Meep, on r2SCAN with the gap of HSE06 predicts that AlTiNbO6 [P42nm] has a wire-grid extinction ratio (ER) at λ = 193 nm of 25.8 dB and a wire-grid transmittance T at λ = 193 nm of 28 %.
perturbation theory (r2SCAN) predicts that Cs2BiVO6 [Pnma] (temperature: 900, bands: hse06, carriers: electrons, doping: 19) has an optical dielectric constant (AMSET input) of 3.2.